Relaxed structures from a DFT study of CH3 adsorbed on Al/Sc-terminated Al3Sc(111) precovered with 3.0 (Cp) per nm²

They can include metastable forms and reference structures, such as a clean host or a free molecule. Learned potentials proposed many of the starting structures, and made any amorphous part.

A slab (Al84C31H33Sc28), relaxed in rev-vdW-DF2 with the first 56 atoms held:
176
Lattice="15.3199 0 0 -7.66 13.2674 0 0 0 25" pbc="T T F"
Sc 0 0 6
Al 7.66 0 6
Al 2.736 0.948 6
Al 10.396 0.948 6
Sc 5.471 1.895 6
Al 13.131 1.895 6
Al 0.547 2.843 6
Al 8.207 2.843 6
Al 3.283 3.791 6
Sc 10.943 3.791 6
Al -1.641 4.738 6
Al 6.019 4.738 6
Sc 1.094 5.686 6
Al 8.754 5.686 6
Al -3.83 6.634 6
Al 3.83 6.634 6
Al -1.094 7.581 6
Sc 6.566 7.581 6
Al 1.641 8.529 6
Al 9.301 8.529 6
Sc -3.283 9.477 6
Al 4.377 9.477 6
Al -0.547 10.424 6
Al 7.113 10.424 6
Al -5.471 11.372 6
Sc 2.189 11.372 6
Al -2.736 12.32 6
Al 4.924 12.32 6
Al 6.019 0.316 8.364
Al 13.678 0.316 8.364
Al 1.094 1.264 8.364
Sc 8.754 1.264 8.364
Al 3.83 2.211 8.364
Al 11.49 2.211 8.364
Sc -1.094 3.159 8.364
Al 6.566 3.159 8.364
Al 1.641 4.107 8.364
Al 9.301 4.107 8.364
Sc 4.377 5.054 8.364
Al 12.037 5.054 8.364
Al -0.547 6.002 8.364
Al 7.113 6.002 8.364
Al 2.189 6.95 8.364
Sc 9.848 6.95 8.364
Al -2.736 7.897 8.364
Al 4.924 7.897 8.364
Sc 0 8.845 8.364
Al 7.66 8.845 8.364
Al -4.924 9.793 8.364
Al 2.736 9.793 8.364
Al -2.189 10.74 8.364
Sc 5.471 10.74 8.364
Al 0.547 11.688 8.364
Al 8.207 11.688 8.364
Sc -4.377 12.636 8.364
Al 3.283 12.636 8.364
Al 4.372 0.628 10.727
Sc 12.037 0.623 10.695
Sc 7.652 4.435 10.665
Sc -2.166 6.329 10.693
Sc 3.283 8.216 10.712
Sc 8.767 10.075 10.703
Sc -1.089 12.034 10.721
Al 7.168 1.608 10.797
Sc 2.185 2.533 10.771
Al 9.86 2.573 10.832
Al 4.889 3.524 10.783
Al 12.556 3.477 10.787
Al -0.006 4.445 10.825
Al 2.686 5.386 10.776
Al 10.42 5.357 10.817
Al 5.487 6.348 10.802
Al 8.214 7.242 10.818
Al 0.55 7.267 10.811
Al -4.353 8.192 10.835
Al 6.035 9.148 10.801
Al -1.668 9.195 10.773
Al 1.104 10.145 10.801
Al -3.827 11.061 10.813
Al 3.81 11.068 10.794
Al 6.592 12.012 10.794
Al -6.053 12.954 10.753
Al -0.567 1.585 10.852
Al 1.648 12.984 10.867
Al 2.751 0.826 13.001
Al 6.008 4.738 13.006
Al -1.123 7.705 13.007
Al 4.42 9.523 13.039
Al -5.488 11.431 13.009
Al 4.975 12.274 13.012
Al 10.363 1.123 13.144
Sc 5.404 1.953 13.102
Al 12.993 2.001 13.147
Al 0.446 2.923 13.084
Al -1.823 4.662 13.105
Al 8.863 5.617 13.101
Al 3.778 6.534 13.066
Al 9.317 8.419 13.068
Al 1.589 8.574 13.058
Al -0.515 10.405 13.065
Al 7.073 10.436 13.087
Al -2.757 12.435 13.107
Al 7.626 0.125 13.191
Al 11.461 6.555 13.181
Al 8.189 2.886 13.268
Al 3.24 3.808 13.32
Sc -0.012 0.039 13.619
Sc 6.543 7.565 13.595
Sc -3.32 9.543 13.595
Sc 2.2 11.415 13.607
Sc 0.971 5.739 13.655
Sc 10.874 3.817 14.388
C 4.008 2.966 15.092
H 4.899 2.307 15.239
H -1.544 6.607 15.526
H 3.18 2.428 15.581
C -0.512 6.28 15.634
H 11.404 0.003 15.741
H 4.238 3.848 15.713
C 6.963 6.309 15.746
H 0.614 8.201 15.75
C -3.968 10.858 15.678
H -4.454 11.827 15.659
C 3.078 12.412 15.746
C 1.232 0.298 15.822
C 14.294 0.725 15.827
C 0.26 1.331 15.78
H 0.471 2.394 15.828
C -0.09 4.937 15.815
H 7.399 5.313 15.757
H 4.774 5.871 15.765
C 5.575 6.604 15.751
C 0.629 7.117 15.764
C 5.42 8.01 15.838
H 9.644 9.429 15.831
C -4.604 9.593 15.78
C -2.566 10.653 15.753
H 4.505 10.688 15.774
C 3.483 11.052 15.763
H -1.822 11.446 15.791
H 8.704 0.071 15.944
H 2.307 0.445 15.893
H 13.341 1.242 15.872
H -0.754 4.078 15.854
C 7.666 7.539 15.852
H 8.741 7.643 15.945
H 4.474 8.534 15.938
C -3.594 8.605 15.932
C 6.716 8.59 15.907
C -2.337 9.261 15.919
C 2.324 10.246 15.862
C 1.195 11.106 15.921
C -7.111 12.322 15.89
C 1.659 12.445 15.854
C 6.817 12.591 15.903
C 1.311 4.943 16.035
C 1.755 6.293 16.005
H 2.321 9.167 15.977
H 8.666 11.347 16.016
H 6.03 11.856 16.029
H -3.765 7.544 16.091
H -1.374 8.793 16.093
H 6.938 9.645 16.055
H 0.167 10.793 16.077
H 2.766 6.637 16.206
H 1.926 4.082 16.275
H 8.489 3.419 16.455
C 9.554 3.639 16.495
C 10.151 4.926 16.498
H 9.625 5.874 16.472
C 10.59 2.677 16.594
C 11.555 4.758 16.602
H 10.448 1.604 16.668
C 11.827 3.37 16.66
H -3.023 5.548 16.683
H 12.807 2.926 16.806

A slab (Al84C31H33Sc28), relaxed in rev-vdW-DF2 with the first 56 atoms held:
176
Lattice="15.3199 0 0 -7.66 13.2674 0 0 0 25" pbc="T T F"
Sc 0 0 6
Al 7.66 0 6
Al 2.736 0.948 6
Al 10.396 0.948 6
Sc 5.471 1.895 6
Al 13.131 1.895 6
Al 0.547 2.843 6
Al 8.207 2.843 6
Al 3.283 3.791 6
Sc 10.943 3.791 6
Al -1.641 4.738 6
Al 6.019 4.738 6
Sc 1.094 5.686 6
Al 8.754 5.686 6
Al -3.83 6.634 6
Al 3.83 6.634 6
Al -1.094 7.581 6
Sc 6.566 7.581 6
Al 1.641 8.529 6
Al 9.301 8.529 6
Sc -3.283 9.477 6
Al 4.377 9.477 6
Al -0.547 10.424 6
Al 7.113 10.424 6
Al -5.471 11.372 6
Sc 2.189 11.372 6
Al -2.736 12.32 6
Al 4.924 12.32 6
Al 6.019 0.316 8.364
Al 13.678 0.316 8.364
Al 1.094 1.264 8.364
Sc 8.754 1.264 8.364
Al 3.83 2.211 8.364
Al 11.49 2.211 8.364
Sc -1.094 3.159 8.364
Al 6.566 3.159 8.364
Al 1.641 4.107 8.364
Al 9.301 4.107 8.364
Sc 4.377 5.054 8.364
Al 12.037 5.054 8.364
Al -0.547 6.002 8.364
Al 7.113 6.002 8.364
Al 2.189 6.95 8.364
Sc 9.848 6.95 8.364
Al -2.736 7.897 8.364
Al 4.924 7.897 8.364
Sc 0 8.845 8.364
Al 7.66 8.845 8.364
Al -4.924 9.793 8.364
Al 2.736 9.793 8.364
Al -2.189 10.74 8.364
Sc 5.471 10.74 8.364
Al 0.547 11.688 8.364
Al 8.207 11.688 8.364
Sc -4.377 12.636 8.364
Al 3.283 12.636 8.364
Sc 12.069 0.639 10.662
Sc 2.187 2.522 10.706
Al 12.603 3.48 10.746
Al 10.403 5.397 10.72
Sc -2.179 6.346 10.735
Sc 3.294 8.186 10.69
Sc 8.731 10.123 10.695
Sc -1.099 12.019 10.705
Al 4.387 0.633 10.81
Al 7.103 1.549 10.829
Al -0.544 1.577 10.815
Al 9.817 2.442 10.82
Al 4.944 3.446 10.811
Sc 7.696 4.393 10.76
Al 0 4.456 10.799
Al 2.717 5.356 10.801
Al 5.5 6.302 10.819
Al 0.572 7.281 10.834
Al 8.173 7.279 10.76
Al -4.378 8.22 10.823
Al -1.64 9.201 10.829
Al 5.998 9.156 10.838
Al 1.105 10.134 10.826
Al -3.838 11.027 10.78
Al 3.817 11.052 10.797
Al 6.548 12.014 10.835
Al 1.688 12.9 10.782
Al -6.048 12.955 10.79
Al 2.744 0.886 13.039
Al 0.477 2.917 13.037
Al 8.811 5.8 13.01
Al 3.838 6.548 13.017
Al 9.257 8.497 13.016
Al -2.819 12.245 13.018
Al 10.475 0.8 13.148
Al 13.061 1.99 13.083
Al 3.321 3.805 13.109
Sc 10.875 3.784 13.075
Al 5.972 4.662 13.092
Al 11.424 6.562 13.12
Al -1.039 7.703 13.062
Al 1.658 8.685 13.124
Al 4.291 9.574 13.129
Al 7.025 10.458 13.101
Al -5.475 11.434 13.068
Al 4.826 12.246 13.109
Al 0.194 13.208 13.102
Al -1.712 4.696 13.151
Al -0.455 10.473 13.211
Al 8.239 2.81 13.255
Sc 15.282 0.062 13.603
Sc 5.484 1.807 13.633
Sc 1.064 5.727 13.614
Sc 6.526 7.574 13.596
Sc -3.34 9.437 13.643
Sc 2.217 11.361 14.392
C 9.276 3.314 15.033
H 10.261 3.822 15.185
C 5.728 0.32 15.647
H 9.355 2.385 15.617
H 8.564 3.976 15.553
H -1.7 12.529 15.556
C -0.471 1.44 15.703
H -0.801 2.476 15.689
H 10.222 7.558 15.686
C -4.374 8.367 15.721
C 13.99 0.311 15.757
H 3.497 0.361 15.762
H 12.904 0.354 15.769
C 4.436 0.905 15.758
C 0.868 0.979 15.799
C 6.689 1.349 15.811
H 5.778 5.3 15.807
C 6.101 6.335 15.769
C 0.247 6.771 15.775
C 7.435 6.809 15.848
C 1.662 6.878 15.776
H 4.152 7.427 15.79
C 5.234 7.461 15.757
H -0.437 7.611 15.81
H 2.21 7.814 15.796
C -2.969 8.206 15.833
C 6.032 8.63 15.838
C -4.661 9.755 15.79
H -5.648 10.206 15.796
H 7.761 1.199 15.88
H 1.756 1.602 15.855
C 1.119 4.653 15.912
C -0.092 5.396 15.86
C 2.202 5.568 15.87
H 8.328 6.196 15.949
H -2.462 7.247 15.892
C 7.391 8.229 15.886
H 5.655 9.645 15.915
C 7.142 12.419 15.911
C -6.824 12.834 15.936
C 4.604 2.297 15.97
C 5.997 2.57 16.002
H -1.096 4.989 15.963
H 3.254 5.314 15.966
H 8.239 8.887 16.033
C -2.389 9.495 15.989
C -3.437 10.449 15.964
H 3.808 3.017 16.148
H 1.201 3.582 16.062
H 6.79 11.402 16.055
H -3.341 11.514 16.137
H -5.961 12.198 16.106
H 6.462 3.522 16.233
H -1.339 9.717 16.156
H 10.134 0.357 16.601
H 3.448 9.379 16.608
H 0.764 9.605 16.631
C 2.883 10.304 16.563
C 1.471 10.429 16.584
C 3.439 11.607 16.554
C 1.153 11.812 16.594
H 4.498 11.842 16.582
C 2.371 12.541 16.574
H 0.156 12.234 16.657

A slab (Al84C31H33Sc28), relaxed in rev-vdW-DF2 with the first 56 atoms held:
176
Lattice="15.3199 0 0 -7.66 13.2674 0 0 0 25" pbc="T T F"
Sc 0 0 6
Al 7.66 0 6
Al 2.736 0.948 6
Al 10.396 0.948 6
Sc 5.471 1.895 6
Al 13.131 1.895 6
Al 0.547 2.843 6
Al 8.207 2.843 6
Al 3.283 3.791 6
Sc 10.943 3.791 6
Al -1.641 4.738 6
Al 6.019 4.738 6
Sc 1.094 5.686 6
Al 8.754 5.686 6
Al -3.83 6.634 6
Al 3.83 6.634 6
Al -1.094 7.581 6
Sc 6.566 7.581 6
Al 1.641 8.529 6
Al 9.301 8.529 6
Sc -3.283 9.477 6
Al 4.377 9.477 6
Al -0.547 10.424 6
Al 7.113 10.424 6
Al -5.471 11.372 6
Sc 2.189 11.372 6
Al -2.736 12.32 6
Al 4.924 12.32 6
Al 6.019 0.316 8.364
Al 13.678 0.316 8.364
Al 1.094 1.264 8.364
Sc 8.754 1.264 8.364
Al 3.83 2.211 8.364
Al 11.49 2.211 8.364
Sc -1.094 3.159 8.364
Al 6.566 3.159 8.364
Al 1.641 4.107 8.364
Al 9.301 4.107 8.364
Sc 4.377 5.054 8.364
Al 12.037 5.054 8.364
Al -0.547 6.002 8.364
Al 7.113 6.002 8.364
Al 2.189 6.95 8.364
Sc 9.848 6.95 8.364
Al -2.736 7.897 8.364
Al 4.924 7.897 8.364
Sc 0 8.845 8.364
Al 7.66 8.845 8.364
Al -4.924 9.793 8.364
Al 2.736 9.793 8.364
Al -2.189 10.74 8.364
Sc 5.471 10.74 8.364
Al 0.547 11.688 8.364
Al 8.207 11.688 8.364
Sc -4.377 12.636 8.364
Al 3.283 12.636 8.364
Sc 12.068 0.638 10.663
Sc 2.185 2.524 10.705
Al 12.599 3.479 10.744
Al 10.4 5.398 10.723
Sc -2.18 6.345 10.735
Sc 3.292 8.187 10.69
Sc 8.731 10.123 10.696
Sc -1.101 12.019 10.705
Al 4.384 0.635 10.811
Al 7.1 1.549 10.828
Al -0.545 1.578 10.815
Al 9.815 2.441 10.82
Al 4.941 3.446 10.811
Sc 7.694 4.393 10.761
Al -0.002 4.455 10.799
Al 2.713 5.357 10.797
Al 5.496 6.303 10.821
Al 0.568 7.283 10.838
Al 8.17 7.278 10.758
Al -4.381 8.219 10.828
Al -1.645 9.202 10.825
Al 5.997 9.156 10.838
Al 1.102 10.135 10.827
Al -3.84 11.029 10.78
Al 3.815 11.053 10.794
Al 6.546 12.013 10.836
Al 1.685 12.901 10.783
Al -6.051 12.958 10.786
Al 2.736 0.888 13.039
Al 0.476 2.916 13.04
Al 8.804 5.801 13.015
Al 3.821 6.548 13.016
Al 9.24 8.493 13.016
Al -2.822 12.25 13.017
Al 10.47 0.8 13.148
Al 13.057 1.99 13.082
Al 3.309 3.814 13.113
Sc 10.87 3.783 13.075
Al -1.72 4.691 13.143
Al 5.967 4.664 13.089
Al 11.424 6.562 13.125
Al -1.056 7.714 13.062
Al 1.654 8.686 13.123
Al 4.284 9.578 13.125
Al 7.023 10.454 13.104
Al -5.483 11.444 13.061
Al 4.819 12.245 13.108
Al 0.186 13.21 13.104
Al -0.466 10.472 13.214
Al 8.234 2.808 13.255
Sc 15.273 0.061 13.607
Sc 5.476 1.813 13.631
Sc 1.044 5.731 13.611
Sc 6.511 7.572 13.599
Sc -3.359 9.444 13.64
Sc 2.206 11.362 14.392
C 9.271 3.309 15.033
H 10.263 3.804 15.187
H 9.338 2.379 15.617
H 8.567 3.981 15.552
H -1.746 12.544 15.576
C 5.696 0.339 15.656
C -0.516 1.427 15.707
H -0.866 2.456 15.692
C 0.186 6.795 15.747
C 5.182 7.457 15.737
H 10.175 7.575 15.673
C -4.428 8.391 15.711
H -5.719 10.219 15.739
H 12.881 0.303 15.764
C 13.968 0.281 15.757
H 3.465 0.411 15.767
C 4.412 0.942 15.76
C 0.832 0.993 15.806
C 6.67 1.357 15.814
H 5.716 5.294 15.791
C -0.164 5.422 15.834
C 6.044 6.329 15.761
C 1.602 6.891 15.778
H 4.099 7.427 15.753
H -0.492 7.641 15.77
H 2.155 7.824 15.807
C 5.982 8.623 15.836
C -4.727 9.778 15.757
H 7.74 1.195 15.884
H 1.707 1.633 15.865
C 1.04 4.671 15.916
H -1.173 5.022 15.925
C 2.129 5.579 15.891
C 7.378 6.798 15.864
H -2.511 7.289 15.935
C -3.024 8.243 15.853
C 7.339 8.218 15.906
H 5.608 9.64 15.911
C -3.512 10.483 15.946
C 7.142 12.405 15.912
C -6.833 12.847 15.942
C 4.597 2.333 15.963
C 5.994 2.588 15.994
H 3.178 5.319 16.009
H 8.268 6.182 15.975
C -2.458 9.539 16.004
H 3.809 3.064 16.133
H 1.112 3.601 16.075
H 8.187 8.871 16.07
H 6.809 11.381 16.054
H -3.426 11.551 16.107
H -5.958 12.228 16.115
H 6.471 3.536 16.22
H -1.412 9.77 16.189
H 10.146 0.352 16.602
H 3.393 9.36 16.617
H 0.712 9.628 16.619
C 2.842 10.294 16.567
C 1.433 10.44 16.578
C 3.419 11.587 16.562
C 1.137 11.828 16.587
H 4.481 11.804 16.598
H 0.145 12.265 16.642
C 2.366 12.538 16.575

A slab (Al84C31H33Sc28), relaxed in rev-vdW-DF2 with the first 56 atoms held:
176
Lattice="15.3199 0 0 -7.66 13.2674 0 0 0 25" pbc="T T F"
Sc 0 0 6
Al 7.66 0 6
Al 2.736 0.948 6
Al 10.396 0.948 6
Sc 5.471 1.895 6
Al 13.131 1.895 6
Al 0.547 2.843 6
Al 8.207 2.843 6
Al 3.283 3.791 6
Sc 10.943 3.791 6
Al -1.641 4.738 6
Al 6.019 4.738 6
Sc 1.094 5.686 6
Al 8.754 5.686 6
Al -3.83 6.634 6
Al 3.83 6.634 6
Al -1.094 7.581 6
Sc 6.566 7.581 6
Al 1.641 8.529 6
Al 9.301 8.529 6
Sc -3.283 9.477 6
Al 4.377 9.477 6
Al -0.547 10.424 6
Al 7.113 10.424 6
Al -5.471 11.372 6
Sc 2.189 11.372 6
Al -2.736 12.32 6
Al 4.924 12.32 6
Al 6.019 0.316 8.364
Al 13.678 0.316 8.364
Al 1.094 1.264 8.364
Sc 8.754 1.264 8.364
Al 3.83 2.211 8.364
Al 11.49 2.211 8.364
Sc -1.094 3.159 8.364
Al 6.566 3.159 8.364
Al 1.641 4.107 8.364
Al 9.301 4.107 8.364
Sc 4.377 5.054 8.364
Al 12.037 5.054 8.364
Al -0.547 6.002 8.364
Al 7.113 6.002 8.364
Al 2.189 6.95 8.364
Sc 9.848 6.95 8.364
Al -2.736 7.897 8.364
Al 4.924 7.897 8.364
Sc 0 8.845 8.364
Al 7.66 8.845 8.364
Al -4.924 9.793 8.364
Al 2.736 9.793 8.364
Al -2.189 10.74 8.364
Sc 5.471 10.74 8.364
Al 0.547 11.688 8.364
Al 8.207 11.688 8.364
Sc -4.377 12.636 8.364
Al 3.283 12.636 8.364
Al 4.375 0.627 10.722
Sc 12.046 0.606 10.734
Sc 7.678 4.419 10.669
Sc -2.198 6.321 10.72
Sc 3.271 8.218 10.687
Sc 8.768 10.111 10.668
Sc -1.101 12.017 10.712
Al -0.537 1.582 10.833
Al 7.134 1.584 10.759
Sc 2.222 2.549 10.765
Al 9.86 2.545 10.809
Al 12.559 3.471 10.797
Al 4.913 3.581 10.83
Al 0.02 4.438 10.816
Al 2.727 5.413 10.839
Al 10.382 5.378 10.845
Al 5.509 6.364 10.842
Al 0.546 7.256 10.797
Al 8.195 7.288 10.777
Al -4.389 8.237 10.824
Al 6.042 9.145 10.79
Al -1.669 9.185 10.777
Al 1.108 10.139 10.791
Al 3.835 11.029 10.834
Al -3.825 11.058 10.803
Al 6.603 11.986 10.816
Al 1.637 12.946 10.821
Al -6.049 12.961 10.759
Al 2.759 0.835 13.004
Al -1.108 7.696 13.026
Al 1.585 8.556 13.012
Al -5.479 11.417 12.99
Al 5.015 12.206 13.048
Al 10.309 0.986 13.064
Sc 5.403 1.952 13.091
Al 13.134 1.951 13.103
Al 8.112 2.799 13.09
Al 0.502 2.907 13.081
Al -1.685 4.663 13.056
Al 8.654 5.833 13.074
Al 11.408 6.702 13.096
Al 9.184 8.488 13.132
Al 4.517 9.342 13.097
Al -0.503 10.4 13.055
Al -2.761 12.434 13.106
Al 7.619 0.078 13.186
Al 6.109 4.845 13.157
Al 3.903 6.618 13.187
Al 7.087 10.301 13.162
Al 3.27 3.837 13.303
Sc 0.001 0.014 13.632
Sc 10.866 3.822 13.618
Sc -3.304 9.547 13.608
Sc 2.231 11.38 13.575
Sc 1.002 5.74 13.665
Sc 6.548 7.556 14.381
C 4.069 3.013 15.069
H 4.973 2.372 15.222
H 3.251 2.476 15.576
H -1.47 6.644 15.602
H 8.35 3.58 15.681
C 9.429 3.731 15.7
H 4.296 3.917 15.659
C 10.102 4.983 15.734
H 9.631 5.961 15.725
C -0.446 6.29 15.682
H 4.602 10.66 15.666
C -3.898 10.854 15.707
C 3.568 10.989 15.688
H -4.379 11.825 15.69
C 1.291 0.266 15.807
C 0.298 1.278 15.819
C -0.039 4.941 15.847
C 0.708 7.11 15.783
H 0.707 8.194 15.775
H 2.498 9.046 15.797
C -4.537 9.592 15.813
C 2.446 10.129 15.754
C -2.495 10.643 15.758
H -1.745 11.432 15.784
C 3.104 12.329 15.759
H 3.737 13.211 15.809
H 2.365 0.435 15.851
C 14.348 0.643 15.884
H 0.487 2.345 15.874
C 10.402 2.706 15.854
H -0.708 4.087 15.901
C 11.488 4.728 15.897
C -3.53 8.6 15.945
C -2.27 9.25 15.914
H 9.711 9.418 15.854
C 1.282 10.935 15.885
H 8.769 11.301 15.946
C -7.025 12.273 15.86
C 1.688 12.292 15.889
C 6.9 12.512 15.919
H 13.385 1.13 15.984
H 10.185 1.649 15.96
C 11.67 3.325 15.977
C 1.367 4.927 16.031
H -3.054 5.469 16.04
C 1.829 6.271 15.994
H 0.269 10.575 16.038
H 6.132 11.759 16.049
H 1.03 13.147 16.03
H -3.705 7.543 16.121
H -1.306 8.78 16.075
H 12.614 2.831 16.182
H 2.85 6.601 16.157
H 1.974 4.056 16.253
H 7.455 5.383 16.544
H 4.829 5.903 16.493
C 7.007 6.371 16.532
C 5.619 6.649 16.512
C 7.699 7.607 16.591
C 5.448 8.056 16.562
H 4.5 8.583 16.607
C 6.736 8.65 16.608
H 8.775 7.732 16.672
H 6.95 9.713 16.69

A slab (Al84C30H30Sc28), relaxed in rev-vdW-DF2 with the first 56 atoms held:
172
Lattice="15.3199 0 0 -7.66 13.2674 0 0 0 25" pbc="T T F"
Sc 0 0 6
Al 7.66 0 6
Al 2.736 0.948 6
Al 10.396 0.948 6
Sc 5.471 1.895 6
Al 13.131 1.895 6
Al 0.547 2.843 6
Al 8.207 2.843 6
Al 3.283 3.791 6
Sc 10.943 3.791 6
Al -1.641 4.738 6
Al 6.019 4.738 6
Sc 1.094 5.686 6
Al 8.754 5.686 6
Al -3.83 6.634 6
Al 3.83 6.634 6
Al -1.094 7.581 6
Sc 6.566 7.581 6
Al 1.641 8.529 6
Al 9.301 8.529 6
Sc -3.283 9.477 6
Al 4.377 9.477 6
Al -0.547 10.424 6
Al 7.113 10.424 6
Al -5.471 11.372 6
Sc 2.189 11.372 6
Al -2.736 12.32 6
Al 4.924 12.32 6
Al 6.019 0.316 8.364
Al 13.678 0.316 8.364
Al 1.094 1.264 8.364
Sc 8.754 1.264 8.364
Al 3.83 2.211 8.364
Al 11.49 2.211 8.364
Sc -1.094 3.159 8.364
Al 6.566 3.159 8.364
Al 1.641 4.107 8.364
Al 9.301 4.107 8.364
Sc 4.377 5.054 8.364
Al 12.037 5.054 8.364
Al -0.547 6.002 8.364
Al 7.113 6.002 8.364
Al 2.189 6.95 8.364
Sc 9.848 6.95 8.364
Al -2.736 7.897 8.364
Al 4.924 7.897 8.364
Sc 0 8.845 8.364
Al 7.66 8.845 8.364
Al -4.924 9.793 8.364
Al 2.736 9.793 8.364
Al -2.189 10.74 8.364
Sc 5.471 10.74 8.364
Al 0.547 11.688 8.364
Al 8.207 11.688 8.364
Sc -4.377 12.636 8.364
Al 3.283 12.636 8.364
Sc 12.056 0.655 10.692
Sc 2.191 2.522 10.702
Al 12.624 3.486 10.741
Sc 7.671 4.402 10.721
Sc -2.178 6.342 10.735
Sc 3.288 8.202 10.69
Sc 8.736 10.111 10.72
Sc -1.103 12.015 10.688
Al 4.399 0.643 10.794
Al -0.541 1.58 10.814
Al 7.129 1.558 10.85
Al 9.834 2.473 10.76
Al 4.931 3.458 10.805
Al 0.009 4.463 10.784
Al 2.713 5.362 10.796
Al 10.382 5.412 10.753
Al 5.492 6.325 10.799
Al 0.567 7.288 10.835
Al 8.178 7.259 10.794
Al -4.37 8.221 10.825
Al -1.645 9.201 10.821
Al 5.998 9.165 10.85
Al 1.105 10.148 10.823
Al -3.833 11.035 10.79
Al 3.814 11.075 10.806
Al 6.546 12.022 10.838
Al 1.68 12.927 10.791
Al -6.041 12.959 10.795
Al 2.795 0.905 13.045
Al 0.499 2.94 13.027
Sc 10.944 3.783 13.039
Al 5.957 4.728 13.049
Al 3.833 6.562 13.008
Al 9.263 8.441 13.036
Al -2.796 12.29 13.024
Al 13.097 1.988 13.096
Al 8.322 2.798 13.135
Al 3.313 3.818 13.109
Al -1.686 4.698 13.147
Al 11.433 6.566 13.145
Al -1.056 7.715 13.057
Al 1.661 8.701 13.114
Al 4.293 9.594 13.121
Al 7.027 10.48 13.112
Al -5.465 11.449 13.056
Al 4.828 12.286 13.133
Al 0.18 13.161 13.089
Al 8.811 5.665 13.165
Al -0.459 10.461 13.201
Al 10.417 0.923 13.267
Sc -0.007 0.078 13.592
Sc 5.535 1.861 13.579
Sc 1.065 5.754 13.604
Sc 6.529 7.575 13.604
Sc -3.35 9.458 13.625
Sc 2.228 11.389 14.36
C 5.898 0.522 15.683
C 0.957 1.073 15.73
H 7.987 1.337 15.683
C -0.401 1.487 15.683
C 6.914 1.515 15.685
H 1.825 1.728 15.737
H -0.767 2.51 15.667
C 0.199 6.839 15.728
H 4.108 7.582 15.744
C 5.192 7.563 15.738
H -0.495 7.672 15.745
H 10.204 7.664 15.735
C -4.394 8.476 15.738
C -4.682 9.866 15.748
H -5.673 10.31 15.742
H -1.593 12.715 15.656
H 13.019 0.341 15.85
C 14.104 0.331 15.794
C 4.647 1.175 15.848
C 6.288 2.78 15.827
H 5.624 5.378 15.837
C -0.122 5.46 15.838
C 5.998 6.396 15.79
C 1.613 6.966 15.751
H 2.146 7.911 15.769
C 6.046 8.692 15.818
C 4.886 2.569 15.934
H 6.82 3.721 15.936
C 1.099 4.737 15.926
H -1.122 5.042 15.939
C 2.168 5.667 15.882
C 7.353 6.802 15.889
C 7.382 8.223 15.902
C -2.99 8.318 15.864
H 5.719 9.726 15.877
C -3.455 10.566 15.9
C 7.3 12.47 15.936
C -6.681 12.931 15.896
H 3.687 0.681 15.964
H 3.222 5.433 16.001
H 8.21 6.143 16.015
H -2.486 7.362 15.967
C -2.41 9.613 15.97
H -3.354 11.64 16.02
H -5.789 12.331 16.046
H 4.133 3.331 16.118
H 1.193 3.671 16.103
H 8.259 8.84 16.058
H -1.36 9.84 16.133
H 6.988 11.445 16.118
H 10.251 0.423 16.519
C 2.889 10.357 16.546
C 3.489 11.638 16.502
H 4.557 11.833 16.508
C 2.455 12.61 16.517
H 3.425 9.415 16.608
C 1.483 10.53 16.584
C 1.215 11.923 16.571
H 0.235 12.383 16.643
H 0.748 9.733 16.661
